Simulation summary

[optB88-vdW] diamond (carbon): relative energy E_rel (reference: P63/mmc structure) = 96.10 meV/atom